Simulation summary

- tetragonal Ru3NbTi2 in No. 123: SevenNet-l3i5 (machine-learned potential) E_f -0.60 eV/atom
- trigonal Ga2InP2As in No. 156: HSE06 calculated width of the largest electronic gap close to E_F 1.495 eV, calculated energy gap between occupied and unoccupied states 1.495 eV
- trigonal Pt4SnSe10 in No. 164, Ga-on-Sn substitution, 1 in 4: GFN1-xTB (tight binding) DOS near E_F (about ±0.4 eV) 0.285 states/eV per atom
- B20 NiSi in P213, Bi substituting for Ni, 1 in 16: PET-OMat-S (machine-learned potential) energy of substitution 5.03 eV
- CaCrF5 in C2/c, Y substituting for Ca, 1 in 4: HSE06 (remark: doubtful: it includes the strain energy of another functional's geometry) energy of substitution -0.64 eV
- tetragonal Ir6TaZr in No. 123, neutral Zr-on-Ta antisite defect, 32-atom cell: LDA DOS near E_F (about ±0.4 eV) 0.583 states/eV per atom
- orthorhombic PbGe2Si5 in No. 42: PBEsol photon energy at which the absorption coefficient reaches 10 μm⁻¹ 1.559 eV, reflectance R at λ = 589 nm 49.27 %, index of refraction at 589 nm 5.194, extinction coefficient κ (λ = 589 nm) 1.609, index of refraction at 193 nm 0.767, extinction coefficient κ (λ = 193 nm) 2.403
- WMoS2Te2 in R3m, Bi substituting for Mo, 1 in 4: PBEsol (remark: doubtful: the moment doesn't fit the electron count, so bands are partly filled on this k-mesh) total spin magnetic moment of the cell 0.545 μB, max. atomic spin moment m_s 0.088 μB
- BaMgZn2Al2 in P-3m1, neutral Zn interstitial, 24-atom cell: r2SCAN+D3(BJ)+SOC DOS near E_F (about ±0.4 eV) 0.412 states/eV per atom
- Ti2Ru3Ni2Al3 in P4mm, (110) surface, 6.4 Å film: r2SCAN+rVV10 DOS near E_F (about ±0.2 eV) 0.610 states/eV per atom
- Y4CuIn in P21/m, (110) surface, 8.3 Å film: PET-MAD-S 1.6 (machine-learned potential) (remark: doubtful: the cells may differ in a second way, such as a distortion that only some of them made, so their differences needn't come from the stated change) surface energy per unit area 1.08 J/m2
- monoclinic RhLi2K2O4 in No. 12, Se-on-O substitution (3-fold site), 1 in 16: r2SCAN+D3(BJ) (remark: doubtful: it includes the strain energy of another functional's geometry) energy of substitution 2.91 eV
- AgCoCl3 in Cmc21, sheet, 2 layers: HISS (remark: not the ground state) magnetic moment 0.60 μB/atom
- tetragonal Al5Ag in No. 123, neutral Al vacancy defect (site 3 of 3), 24-atom cell, Al-rich: PBEsol (remark: doubtful) energy of formation 0.74 eV
- tetragonal Ru5Hf4Y in No. 123, (110) facet, 6.9 Å film: HSE06 DOS near E_F (about ±0.2 eV) 0.575 states/eV per atom
- Rh3CuAl4 in Pmmm, Li substituting for Cu, 1 in 4: r2SCAN energy of substitution -0.04 eV